Computed values

DFT-PBEsol gives Ca3PClBr2 [P4/mmm] a G_Hill of 26.67 GPa, a Young's modulus (Voigt–Reuss–Hill average) of 65.79 GPa, an elastic constant C11 of 99.59 GPa, an elastic constant C12 of 14.08 GPa, an elastic constant C13 of 12.13 GPa and an elastic constant C33 of 94.53 GPa. Stillinger-Weber (force field) gives Cd₈SeSTe₆ [Pm] a G_Hill of 22.54 GPa, a Young's modulus (Voigt–Reuss–Hill average) of 58.10 GPa, a maximum zone-centre vibrational frequency of the computational cell of 329.6 cm⁻¹, a formation energy referenced to the R3m phases of Cd₄STe₃ and Cd₄SeTe₃ of -0.379 meV/atom, a ν_VRH of 0.289 and a polycrystalline longitudinal sound velocity of 3.627 km s⁻¹. Hartree-Fock gives AlSiO₃ [P3̄1m] a G_Hill of 113.7 GPa, a Young's modulus (Voigt–Reuss–Hill average) of 283.7 GPa, an elastic constant C11 of 436.3 GPa, an elastic constant C12 of 109.6 GPa, an elastic constant C13 of 80.98 GPa and an elastic constant C33 of 305.0 GPa. rVV10 predicts that LiTlZnSe2 [P3m1] has a G_Hill of 18.21 GPa, a Young's modulus (Voigt–Reuss–Hill average) of 46.80 GPa, an elastic constant C11 of 63.59 GPa and an elastic constant C12 of 24.69 GPa. MACE-MPA-0 (machine-learned potential) gives AgPt₂Te₃ [P3̄m1] a G_Hill of 13.68 GPa, a Young's modulus (Voigt–Reuss–Hill average) of 37.67 GPa, an elastic constant C11 of 96.99 GPa, an elastic constant C12 of 43.31 GPa, an elastic constant C13 of 36.82 GPa and an elastic constant C33 of 54.97 GPa. DFT-PBEsol gives AlHg₂CuTe₄ [Pmn2₁] a G_Hill of 18.15 GPa, a Young's modulus (Voigt–Reuss–Hill average) of 48.38 GPa and a ν_VRH of 0.333. PET-OMAD-S (machine-learned potential) gives IrPTe [Pca2₁] a G_Hill of 97.50 GPa, a Young's modulus (Voigt–Reuss–Hill average) of 242.4 GPa, a ν_VRH of 0.243, a polycrystalline longitudinal sound velocity of 5.219 km s⁻¹, a speed of sound (shear waves, polycrystal) of 3.040 km s⁻¹ and a θD^el of 380.3 K. PET-OMat-S (machine-learned potential) gives Ga₅NiSc₆ [Cmmm] a G_Hill of 32.91 GPa, a Young's modulus (Voigt–Reuss–Hill average) of 86.78 GPa, a ν_VRH of 0.318, a polycrystalline longitudinal sound velocity of 4.930 km s⁻¹, a speed of sound (shear waves, polycrystal) of 2.546 km s⁻¹ and a θD^el of 321.1 K. PET-OMat-S+D3(BJ) (machine-learned potential) predicts that ordered In₀.₆Ga₀.₄P [C2] has a G_Hill of 37.18 GPa, a Young's modulus (Voigt–Reuss–Hill average) of 95.02 GPa, a ν_VRH of 0.278, an empirical-model Hv of 5.615 GPa, a polycrystalline longitudinal sound velocity of 5.145 km s⁻¹ and a speed of sound (shear waves, polycrystal) of 2.854 km s⁻¹. PET-MAD-S 1.6 (machine-learned potential) gives W₃PN₂ [R32] a G_Hill of 82.03 GPa, a Young's modulus (Voigt–Reuss–Hill average) of 221.0 GPa, a maximum zone-centre vibrational frequency of the computational cell of 494.4 cm⁻¹, a ν_VRH of 0.347, a polycrystalline longitudinal sound velocity of 4.974 km s⁻¹ and a speed of sound (shear waves, polycrystal) of 2.409 km s⁻¹. MACE-MPA-0+D3(BJ) (machine-learned potential) gives BiSbSe₂Cl₂ [Pm] a G_Hill of 6.32 GPa, a Young's modulus (Voigt–Reuss–Hill average) of 16.69 GPa, a formation energy referenced to the P21/m phases of SbSeCl and BiSeCl of 3.067 meV/atom and a ν_VRH of 0.321. MACE-MPA-0 (machine-learned potential) predicts that ZnMg₃Cd₂O₆ [Cm] has a G_Hill of 31.66 GPa, a Young's modulus (Voigt–Reuss–Hill average) of 85.90 GPa, a maximum zone-centre vibrational frequency of the computational cell of 558.7 cm⁻¹, a formation energy referenced to the P21 phases of CdZn₂O₃ and CdMg₂O₃ of -6.318 meV/atom, a ν_VRH of 0.357 and a polycrystalline longitudinal sound velocity of 5.503 km s⁻¹. MACE-MPA-0 (machine-learned potential) predicts that Ti₄C₃Bi [R3̄m] (remark: doubtful: the cell is unstable against strain in DFT) has a G_Hill of 109.8 GPa, a Young's modulus (Voigt–Reuss–Hill average) of 279.3 GPa, an elastic constant C11 of 371.1 GPa, an elastic constant C12 of 118.1 GPa, an elastic constant C13 of 117.7 GPa and an elastic constant C33 of 389.4 GPa. PET-OMat-S (machine-learned potential) predicts that Zn₂CuRu [Fm3̄m] has a G_Hill of 47.80 GPa, a Young's modulus (Voigt–Reuss–Hill average) of 129.6 GPa, an elastic constant C11 of 172.9 GPa, an elastic constant C12 of 138.4 GPa, an elastic constant C44 of 91.73 GPa and a ν_VRH of 0.356. SevenNet-l3i5 (machine-learned potential) predicts that RhLaSiN [P4/nmm] has a G_Hill of 40.74 GPa, a Young's modulus (Voigt–Reuss–Hill average) of 111.8 GPa, an elastic constant C11 of 171.4 GPa, an elastic constant C12 of 113.0 GPa, an elastic constant C13 of 129.9 GPa and an elastic constant C33 of 277.2 GPa. DFT (r2SCAN) gives K2AsOF5 [I4mm] a G_Hill of 10.71 GPa, a Young's modulus (Voigt–Reuss–Hill average) of 27.85 GPa, an elastic constant C11 of 41.16 GPa, an elastic constant C12 of 14.44 GPa, an elastic constant C13 of 16.03 GPa and an elastic constant C33 of 33.82 GPa. PET-OMAD-S (machine-learned potential) gives AgPdSc₂ [Fm3̄m] a G_Hill of 34.79 GPa, a Young's modulus (Voigt–Reuss–Hill average) of 93.62 GPa, an elastic constant C11 of 130.3 GPa, an elastic constant C12 of 86.45 GPa, an elastic constant C44 of 47.43 GPa and a ν_VRH of 0.346. SevenNet-0 (machine-learned potential) gives RuNa₅O₄ [C2/m] a G_Hill of 18.66 GPa, a Young's modulus (Voigt–Reuss–Hill average) of 49.76 GPa, a maximum zone-centre vibrational frequency of the computational cell of 521.3 cm⁻¹, a ν_VRH of 0.333, a polycrystalline longitudinal sound velocity of 4.891 km s⁻¹ and a speed of sound (shear waves, polycrystal) of 2.447 km s⁻¹. MACE-MPA-0 (machine-learned potential) gives LaRhAl2 [Cmcm] a G_Hill of 34.45 GPa, a Young's modulus (Voigt–Reuss–Hill average) of 88.91 GPa, a ν_VRH of 0.291, a polycrystalline longitudinal sound velocity of 4.439 km s⁻¹, a speed of sound (shear waves, polycrystal) of 2.412 km s⁻¹ and a θD^el of 291.6 K. SevenNet-0 (machine-learned potential) predicts that disodium diselenide [P6₃/mmc] has a G_Hill of 7.72 GPa, a Young's modulus (Voigt–Reuss–Hill average) of 20.55 GPa, an elastic constant C11 of 36.36 GPa, an elastic constant C12 of 20.89 GPa, an elastic constant C13 of 13.26 GPa and an elastic constant C33 of 23.27 GPa. MACE-MPA-0 (machine-learned potential) predicts that Pt₆CoFe [Fm3̄m] has a G_Hill of 95.91 GPa, a Young's modulus (Voigt–Reuss–Hill average) of 255.0 GPa, an elastic constant C11 of 340.3 GPa, an elastic constant C12 of 203.7 GPa, an elastic constant C44 of 120.4 GPa and a ν_VRH of 0.330. PET-MAD-S 1.6 (machine-learned potential) predicts that Bi₄Ga₃InBa₄ [P3m1] has a G_Hill of 16.40 GPa, a Young's modulus (Voigt–Reuss–Hill average) of 42.46 GPa, an elastic constant C11 of 60.12 GPa, an elastic constant C12 of 20.12 GPa, an elastic constant C13 of 27.29 GPa and an elastic constant C33 of 42.55 GPa. MACE-MPA-0 (machine-learned potential) gives NbTa₃Ba₅O₁₅ [P3m1] a G_Hill of 55.05 GPa, a Young's modulus (Voigt–Reuss–Hill average) of 142.2 GPa, a maximum zone-centre vibrational frequency of the computational cell of 818.0 cm⁻¹, a formation energy referenced to the P3̄m1 phases of Ba₅Ta₄O₁₅ and Ba₅Nb₄O₁₅ of -4.057 meV/atom, a ν_VRH of 0.291 and a polycrystalline longitudinal sound velocity of 5.092 km s⁻¹. DFT (r2SCAN) predicts that melilite-type CdSr₂Ge₂OS₆ has a G_Hill of 18.92 GPa, a Young's modulus (Voigt–Reuss–Hill average) of 49.77 GPa, an elastic constant C11 of 74.74 GPa, an elastic constant C12 of 35.13 GPa, an elastic constant C13 of 25.86 GPa and an elastic constant C33 of 80.13 GPa. MACE-MPA-0 (machine-learned potential) gives WFe₅Si₄ [P4/mmm] a G_Hill of 129.5 GPa, a Young's modulus (Voigt–Reuss–Hill average) of 333.8 GPa, an elastic constant C11 of 440.0 GPa, an elastic constant C12 of 163.1 GPa, an elastic constant C13 of 191.9 GPa and an elastic constant C33 of 395.6 GPa. DFT-PBEsol gives Li2BeSiSe4 [I-4] a G_Hill of 19.72 GPa, a Young's modulus (Voigt–Reuss–Hill average) of 51.38 GPa, an elastic constant C11 of 67.67 GPa and an elastic constant C12 of 25.06 GPa. PET-OMat-S (machine-learned potential) gives Co₄Ir₂VTa₃ [Amm2] a G_Hill of 92.35 GPa, a Young's modulus (Voigt–Reuss–Hill average) of 245.5 GPa, a maximum zone-centre vibrational frequency of the computational cell of 328.4 cm⁻¹, a formation energy referenced to the P4/mbm phases of Ta₂IrCo₂ and V₂IrCo₂ of 11.91 meV/atom, a ν_VRH of 0.329 and a polycrystalline longitudinal sound velocity of 4.967 km s⁻¹. DFT-PBEsol gives Cd₂HgSSe₂ [P1] (remark: doubtful: it relaxed to a cell whose proportions differ from the given one's by over 8%) a G_Hill of 15.47 GPa, a Young's modulus (Voigt–Reuss–Hill average) of 42.41 GPa, a ν_VRH of 0.371, a polycrystalline longitudinal sound velocity of 3.464 km s⁻¹, a speed of sound (shear waves, polycrystal) of 1.570 km s⁻¹ and a θD^el of 175.4 K. DFT-PBEsol gives Al₃In₄N₇ [I4̄m2] a G_Hill of 73.65 GPa, a Young's modulus (Voigt–Reuss–Hill average) of 191.8 GPa, an elastic constant C11 of 288.6 GPa and an elastic constant C12 of 63.12 GPa. DFT (r2SCAN) gives MgCa₃F₈ [Immm] a G_Hill of 23.61 GPa, a Young's modulus (Voigt–Reuss–Hill average) of 64.29 GPa, a formation energy referenced to the P42/mnm phases of MgF₂ and CaF₂ of 24.12 meV/atom, a ν_VRH of 0.361, a polycrystalline longitudinal sound velocity of 6.199 km s⁻¹ and a speed of sound (shear waves, polycrystal) of 2.888 km s⁻¹. PET-OMAD-S (machine-learned potential) gives CaBa₅ [P6̄2m] a G_Hill of 4.68 GPa, a Young's modulus (Voigt–Reuss–Hill average) of 11.75 GPa, an elastic constant C11 of 14.32 GPa, an elastic constant C12 of 8.35 GPa, an elastic constant C13 of 1.55 GPa and an elastic constant C33 of 20.50 GPa. PET-OMAD-S (machine-learned potential) predicts that TiNb2Ge2 [P4/mbm] has a G_Hill of 91.03 GPa, a Young's modulus (Voigt–Reuss–Hill average) of 229.2 GPa, an elastic constant C11 of 269.1 GPa, an elastic constant C12 of 103.2 GPa, an elastic constant C13 of 108.1 GPa and an elastic constant C33 of 249.1 GPa.